Calculated properties

interstitial H<sub>2</sub> in amorphous In-Zn-O (In:Zn = 1:2), averaged over sites lining the voids | HSE06 + transition-state theory with r²SCAN prefactors (remark: a learned potential made the glass; not checked against measurements) | decimal logarithm of the per-second rate of the lowest-barrier step from H<sub>2</sub> to a metal-bonded H plus a hydroxyl group at 100 °C, charge 0: 7.2 | decimal logarithm of the per-second rate of the lowest-barrier step from H<sub>2</sub> to a metal-bonded H plus a hydroxyl group at 250 °C, charge 0: 8.6 | decimal logarithm of the per-second rate of the lowest-barrier step from H<sub>2</sub> to a metal-bonded H plus a hydroxyl group at 400 °C, charge 0: 9.3
O-site vacancy in amorphous quaternary In–Ga–Zn–O, In:Ga:Zn = 10:1:1, mean across sites | HSE06 (relaxed in HSE06) + transition-state theory with r²SCAN prefactors (remark: a learned potential made the glass; not checked against measurements) | log10 rate constant (s⁻¹) at 100 °C for the lowest-barrier vacancy migration step, q = +2: 6.3 | log10 rate constant (s⁻¹) at 250 °C for the lowest-barrier vacancy migration step, q = +2: 8.3 | log10 rate constant (s⁻¹) at 400 °C for the lowest-barrier vacancy migration step, q = +2: 9.3
hydrogen interstitial (H_i) in a-In-Ga-Zn-O with In:Ga:Zn = 2:1:2, mean across sites | HSE06 (relaxed in HSE06) + transition-state theory with r²SCAN prefactors (remark: a learned potential made the glass; not checked against measurements; only 4 of 28 sites gave a value; in r2SCAN it would probably ionise first at some sites; a larger cell would probably lower r2SCAN's barrier at most sites) | log10 of the hop rate (s⁻¹) for the lowest-barrier jump of metal-bound H to form a hydroxyl, charge state -1, 100 °C: -6.6 | log10 of the hop rate (s⁻¹) for the lowest-barrier jump of metal-bound H to form a hydroxyl, charge state -1, 250 °C: -0.9 | log10 of the hop rate (s⁻¹) for the lowest-barrier jump of metal-bound H to form a hydroxyl, charge state -1, 400 °C: 2.3
O vacancy holding two H in amorphous Ga-Zn oxide (Ga:Zn = 5:1), mean across sites | DD-PBE0 + transition-state theory with r²SCAN prefactors (remark: a learned potential made the glass; not checked against measurements) | log10 of the hop rate (s⁻¹) for the lowest-barrier H jump between metal atoms, charge state 0, 100 °C: 0.7 | log10 of the hop rate (s⁻¹) for the lowest-barrier H jump between metal atoms, charge state 0, 250 °C: 4.2 | log10 of the hop rate (s⁻¹) for the lowest-barrier H jump between metal atoms, charge state 0, 400 °C: 6.1
V_O filled by two H in amorphous In-Ga-Zn-O, In:Ga:Zn = 3:1:2, mean across sites | HSE06 + transition-state theory with r²SCAN prefactors (remark: a learned potential made the glass; not checked against measurements; in r2SCAN it would probably ionise first at some sites; a larger cell would probably lower r2SCAN's barrier at most sites) | log10 of the rate per second for two metal-bound H converting to H<sub>2</sub>, lowest-barrier path, charge 0, at 100 °C: -1.3 | log10 of the rate per second for two metal-bound H converting to H<sub>2</sub>, lowest-barrier path, charge 0, at 250 °C: 2.8 | log10 of the rate per second for two metal-bound H converting to H<sub>2</sub>, lowest-barrier path, charge 0, at 400 °C: 5.1
hydrogen interstitial (H_i) in a-In-Ga-Zn-O with In:Ga:Zn = 1:1:2, mean across sites | r²SCAN + transition-state theory (remark: a learned potential made the glass; not checked against measurements; in r2SCAN it would probably ionise first at some sites) | log10 of the hop rate (s⁻¹) for the lowest-barrier H jump between metal atoms, charge state -1, 100 °C: 3.0 | log10 of the hop rate (s⁻¹) for the lowest-barrier H jump between metal atoms, charge state -1, 250 °C: 5.9 | log10 of the hop rate (s⁻¹) for the lowest-barrier H jump between metal atoms, charge state -1, 400 °C: 7.5
O vacancy holding two H in amorphous In-Ga oxide (In:Ga = 1:5), mean across sites | r²SCAN + transition-state theory (remark: a learned potential made the glass; not checked against measurements) | log10 of the rate per second for two metal-bound H converting to H<sub>2</sub>, lowest-barrier path, charge 0, at 100 °C: -4.7 | log10 of the rate per second for two metal-bound H converting to H<sub>2</sub>, lowest-barrier path, charge 0, at 250 °C: 0.5 | log10 of the rate per second for two metal-bound H converting to H<sub>2</sub>, lowest-barrier path, charge 0, at 400 °C: 3.4
O vacancy holding two H in amorphous Ga-Zn oxide (Ga:Zn = 1:2), mean across sites | r²SCAN + transition-state theory (remark: a learned potential made the glass; not checked against measurements) | log10 of the rate per second for two metal-bound H converting to H<sub>2</sub>, lowest-barrier path, charge 0, at 100 °C: -5.0 | log10 of the rate per second for two metal-bound H converting to H<sub>2</sub>, lowest-barrier path, charge 0, at 250 °C: 0.2 | log10 of the rate per second for two metal-bound H converting to H<sub>2</sub>, lowest-barrier path, charge 0, at 400 °C: 3.1
interstitial H in amorphous In-Ga-Zn oxide (In:Ga:Zn = 2:3:1), mean over sites | r²SCAN + transition-state theory (remark: a learned potential made the glass; not checked against measurements; in r2SCAN it would probably ionise first at some sites) | log10 of the hop rate (s⁻¹) for the lowest-barrier H jump between metal atoms, charge state -1, 100 °C: 0.9 | log10 of the hop rate (s⁻¹) for the lowest-barrier H jump between metal atoms, charge state -1, 250 °C: 4.5 | log10 of the hop rate (s⁻¹) for the lowest-barrier H jump between metal atoms, charge state -1, 400 °C: 6.4
interstitial H in amorphous In-Ga-Zn oxide (In:Ga:Zn = 2:1:1), mean over sites | DD-PBE0 + transition-state theory with r²SCAN prefactors (remark: a learned potential made the glass; not checked against measurements; only 8 of 32 sites gave a value; in r2SCAN it would probably ionise first at some sites; a larger cell would probably lower r2SCAN's barrier at most sites) | log10 of the hop rate (s⁻¹) for the lowest-barrier jump of metal-bound H to form a hydroxyl, charge state -1, 100 °C: -1.5 | log10 of the hop rate (s⁻¹) for the lowest-barrier jump of metal-bound H to form a hydroxyl, charge state -1, 250 °C: 2.7 | log10 of the hop rate (s⁻¹) for the lowest-barrier jump of metal-bound H to form a hydroxyl, charge state -1, 400 °C: 5.0
interstitial H in amorphous In-Zn oxide (In:Zn = 2:1), mean over sites | HSE06 + transition-state theory with r²SCAN prefactors (remark: a learned potential made the glass; not checked against measurements) | base-10 logarithm of the transition-state-theory rate (per second) of the lowest-barrier proton migration step to another O, q = +1, 100 °C: 4.5 | base-10 logarithm of the transition-state-theory rate (per second) of the lowest-barrier proton migration step to another O, q = +1, 250 °C: 6.9 | base-10 logarithm of the transition-state-theory rate (per second) of the lowest-barrier proton migration step to another O, q = +1, 400 °C: 8.1
hydrogen interstitial (H_i) in low-density amorphous InGaZnO<sub>4</sub>, density 5.53 g/cc, mean across sites | HSE06 (relaxed in HSE06) + transition-state theory with r²SCAN prefactors (remark: a learned potential made the glass; not checked against measurements; only 10 of 32 sites gave a value; in r2SCAN it would probably ionise first at some sites; a larger cell would probably lower r2SCAN's barrier at some sites) | log10 of the hop rate (s⁻¹) for the lowest-barrier jump of metal-bound H to form a hydroxyl, charge state -1, 100 °C: -0.3 | log10 of the hop rate (s⁻¹) for the lowest-barrier jump of metal-bound H to form a hydroxyl, charge state -1, 250 °C: 3.6 | log10 of the hop rate (s⁻¹) for the lowest-barrier jump of metal-bound H to form a hydroxyl, charge state -1, 400 °C: 5.8
V_O filled by two H in amorphous In-Ga-Zn-O, In:Ga:Zn = 3:1:1, mean across sites | HSE06 + transition-state theory with r²SCAN prefactors (remark: a learned potential made the glass; not checked against measurements) | log10 hop frequency per second over the lowest barrier taking two H bonded to metals to one H bonded to a metal plus a hydroxyl, charge 0, 100 °C: -3.2 | log10 hop frequency per second over the lowest barrier taking two H bonded to metals to one H bonded to a metal plus a hydroxyl, charge 0, 250 °C: 1.6 | log10 hop frequency per second over the lowest barrier taking two H bonded to metals to one H bonded to a metal plus a hydroxyl, charge 0, 400 °C: 4.3
O vacancy holding two H in amorphous In-Zn oxide (In:Zn = 1:1), mean across sites | HSE06 + transition-state theory with r²SCAN prefactors (remark: a learned potential made the glass; not checked against measurements; a larger cell would probably lower r2SCAN's barrier at most sites) | log10 hop frequency per second over the lowest barrier taking two H bonded to metals to one H bonded to a metal plus a hydroxyl, charge 0, 100 °C: -0.3 | log10 hop frequency per second over the lowest barrier taking two H bonded to metals to one H bonded to a metal plus a hydroxyl, charge 0, 250 °C: 3.4 | log10 hop frequency per second over the lowest barrier taking two H bonded to metals to one H bonded to a metal plus a hydroxyl, charge 0, 400 °C: 5.6
interstitial H<sub>2</sub> molecule in 1:2:1 amorphous In-Ga-Zn oxide (ratio In:Ga:Zn), averaged over sites lining the voids | HSE06 (relaxed in HSE06) + transition-state theory with r²SCAN prefactors (remark: a learned potential made the glass; not checked against measurements) | log10 k for the minimum-barrier hop of H<sub>2</sub> to a new site (k in s⁻¹), q = 0, at 100 °C: -0.9 | log10 k for the minimum-barrier hop of H<sub>2</sub> to a new site (k in s⁻¹), q = 0, at 250 °C: 2.9 | log10 k for the minimum-barrier hop of H<sub>2</sub> to a new site (k in s⁻¹), q = 0, at 400 °C: 5.0
an O vacancy holding two H in amorphous Ga-Zn oxide (Ga:Zn = 1:1), mean over sites | DD-PBE0 + transition-state theory with r²SCAN prefactors (remark: a learned potential made the glass; not checked against measurements) | log10 of the hop rate (s⁻¹) for the lowest-barrier H jump between metal atoms, charge state 0, 100 °C: -0.5 | log10 of the hop rate (s⁻¹) for the lowest-barrier H jump between metal atoms, charge state 0, 250 °C: 3.5 | log10 of the hop rate (s⁻¹) for the lowest-barrier H jump between metal atoms, charge state 0, 400 °C: 5.7
interstitial H in amorphous In-Ga oxide (In:Ga = 2:1), mean over sites | DD-PBE0 + transition-state theory with r²SCAN prefactors (remark: a learned potential made the glass; not checked against measurements; only 10 of 32 sites gave a value; in r2SCAN it would probably ionise first at some sites; a larger cell would probably lower r2SCAN's barrier at most sites) | log10 of the hop rate (s⁻¹) for the lowest-barrier jump of metal-bound H to form a hydroxyl, charge state -1, 100 °C: -2.8 | log10 of the hop rate (s⁻¹) for the lowest-barrier jump of metal-bound H to form a hydroxyl, charge state -1, 250 °C: 1.9 | log10 of the hop rate (s⁻¹) for the lowest-barrier jump of metal-bound H to form a hydroxyl, charge state -1, 400 °C: 4.5
an O vacancy holding two H in amorphous Ga2O3, mean over sites | DD-PBE0 + transition-state theory with r²SCAN prefactors (remark: a learned potential made the glass; not checked against measurements) | log10 hop frequency per second over the lowest barrier taking two H bonded to metals to one H bonded to a metal plus a hydroxyl, charge 0, 100 °C: -5.0 | log10 hop frequency per second over the lowest barrier taking two H bonded to metals to one H bonded to a metal plus a hydroxyl, charge 0, 250 °C: 0.2 | log10 hop frequency per second over the lowest barrier taking two H bonded to metals to one H bonded to a metal plus a hydroxyl, charge 0, 400 °C: 3.2
interstitial H in amorphous In-Zn-O with an In/Zn atomic ratio of 5/1, mean across sites | r²SCAN + transition-state theory (remark: a learned potential made the glass; not checked against measurements) | base-10 logarithm of the transition-state-theory rate (per second) of the lowest-barrier proton migration step to another O, q = +1, 100 °C: 5.4 | base-10 logarithm of the transition-state-theory rate (per second) of the lowest-barrier proton migration step to another O, q = +1, 250 °C: 7.5 | base-10 logarithm of the transition-state-theory rate (per second) of the lowest-barrier proton migration step to another O, q = +1, 400 °C: 8.7
hydrogen interstitial (H_i) in a-In-Ga-Zn-O with In:Ga:Zn = 1:1:4, mean across sites | HSE06 (relaxed in HSE06) + transition-state theory with r²SCAN prefactors (remark: a learned potential made the glass; not checked against measurements) | base-10 logarithm of the transition-state-theory rate (per second) of the lowest-barrier proton migration step to another O, q = +1, 100 °C: 5.8 | base-10 logarithm of the transition-state-theory rate (per second) of the lowest-barrier proton migration step to another O, q = +1, 250 °C: 7.9 | base-10 logarithm of the transition-state-theory rate (per second) of the lowest-barrier proton migration step to another O, q = +1, 400 °C: 9.1
V_OH defect (one H inside an O vacancy) in a-In-Ga-Zn-O with In:Ga:Zn = 4:2:3, mean across sites | r²SCAN + transition-state theory (remark: a learned potential made the glass; not checked against measurements; in r2SCAN it would probably ionise first at some sites) | log10 of the hop rate (s⁻¹) for the lowest-barrier H jump between metal atoms, charge state +1, 100 °C: -10.4 | log10 of the hop rate (s⁻¹) for the lowest-barrier H jump between metal atoms, charge state +1, 250 °C: -3.6 | log10 of the hop rate (s⁻¹) for the lowest-barrier H jump between metal atoms, charge state +1, 400 °C: 0.1
interstitial H in amorphous Ga-Zn oxide (Ga:Zn = 2:1), mean over sites | HSE06 (relaxed in HSE06) + transition-state theory with r²SCAN prefactors (remark: a learned potential made the glass; not checked against measurements) | log10 of the hop rate (s⁻¹) for the lowest-barrier jump of metal-bound H to form a hydroxyl, charge state -1, 100 °C: -7.2 | log10 of the hop rate (s⁻¹) for the lowest-barrier jump of metal-bound H to form a hydroxyl, charge state -1, 250 °C: -1.4 | log10 of the hop rate (s⁻¹) for the lowest-barrier jump of metal-bound H to form a hydroxyl, charge state -1, 400 °C: 1.9
O-site vacancy in amorphous quaternary In–Ga–Zn–O, In:Ga:Zn = 1:3:2, mean across sites | r²SCAN + transition-state theory (remark: a learned potential made the glass; not checked against measurements) | log10 rate constant (s⁻¹) at 100 °C for the lowest-barrier vacancy migration step, q = +2: 4.8 | log10 rate constant (s⁻¹) at 250 °C for the lowest-barrier vacancy migration step, q = +2: 7.1 | log10 rate constant (s⁻¹) at 400 °C for the lowest-barrier vacancy migration step, q = +2: 8.5
O-site vacancy in amorphous quaternary In–Ga–Zn–O, In:Ga:Zn = 1:4:1, mean across sites | r²SCAN + transition-state theory (remark: a learned potential made the glass; not checked against measurements) | log10 rate constant (s⁻¹) at 100 °C for the lowest-barrier vacancy migration step, q = +2: 3.6 | log10 rate constant (s⁻¹) at 250 °C for the lowest-barrier vacancy migration step, q = +2: 6.4 | log10 rate constant (s⁻¹) at 400 °C for the lowest-barrier vacancy migration step, q = +2: 7.9